Ni₃Ir₇ (#12) / r²SCAN / mean formation energy of a set of vacancies: 1.62 eV
double perovskite Ho₂NiMnO₆ / r2SCAN+U / formation enthalpy: -2.91 eV/atom